Simulation summary

When the copper titanium sulfide Cu₂TiS₄ in Imma, orthorhombic is calculated with r2SCAN meta-GGA, the L* is 71, the colour parameter a* is 0.00, the yellowness (b*) is 12 and the C* is 12.

When intermetallic ZrTaNb₄ in C2/m, monoclinic is calculated with r2SCAN meta-GGA, the L* is 77, the colour parameter a* is 3, the yellowness (b*) is 0.00 and the C* is 3.

When the lanthanum scandium palladium silicide LaScPd₂Si₂ in P3̄m1, trigonal is calculated with r2SCAN meta-GGA, the L* is 71, the colour parameter a* is 0.00, the yellowness (b*) is -2 and the C* is 2.

We ran r2SCAN meta-GGA on the palladium aluminum silicide Pd₄AlSi in Pnma, orthorhombic and found that its L* is 78, its colour parameter a* is -2, its yellowness (b*) is 4 and its C* is 5.

We ran r2SCAN meta-GGA on intermetallic Ca₂LaAu₂ in Pmmn, orthorhombic and found that its L* is 85, its colour parameter a* is -5, its yellowness (b*) is 15 and its C* is 16.

When the calcium fluoride CaF in P4/nmm, tetragonal is calculated with r2SCAN+rVV10, the L* is 78, the colour parameter a* is -2, the yellowness (b*) is 34 and the C* is 34.

When the magnesium nickel silicide MgNiSi in I4/mmm, tetragonal is calculated with r2SCAN meta-GGA, the L* is 73, the colour parameter a* is 0.00, the yellowness (b*) is 3 and the C* is 3.

We ran r2SCAN meta-GGA on Ti₂SnC MAX phase in P6₃/mmc, hexagonal and found that its L* is 75, its colour parameter a* is -2, its yellowness (b*) is 0.00 and its C* is 2.

When Nb4SnB2As in P-6m2 is calculated with r2SCAN meta-GGA, the L* is 75, the colour parameter a* is 3, the yellowness (b*) is 2 and the C* is 3.

When ScHfCS in P3̄m1, trigonal is calculated with r2SCAN meta-GGA, the L* is 65, the colour parameter a* is 3, the yellowness (b*) is -2 and the C* is 3.

We ran r2SCAN meta-GGA on the hafnium antimonide Hf₂Sb in I4/mmm, tetragonal and found that its L* is 77, its colour parameter a* is -1, its yellowness (b*) is -3 and its C* is 3.

When Y5SbS4 in Immm is calculated with r2SCAN meta-GGA, the L* is 62, the colour parameter a* is 25, the yellowness (b*) is 25 and the C* is 36.

When intermetallic ScRuIrGa in F4̄3m, cubic is calculated with r2SCAN meta-GGA, the L* is 75, the colour parameter a* is -5, the yellowness (b*) is 15 and the C* is 16.

When ordered Ba₀.₅Sr₀.₅Mg in Fm3̄m, cubic is calculated with r2SCAN meta-GGA, the L* is 79, the colour parameter a* is -3, the yellowness (b*) is 0.00 and the C* is 3.

We ran r2SCAN meta-GGA on intermetallic Nb₂AuGa₃ in P6₃/mmc, hexagonal and found that its L* is 78, its colour parameter a* is -2, its yellowness (b*) is 4 and its C* is 4.

When intermetallic Y₄Ag₂InAl in R3̄m, rhombohedral is calculated with r2SCAN meta-GGA, the L* is 74, the colour parameter a* is 2, the yellowness (b*) is 0.00 and the C* is 2.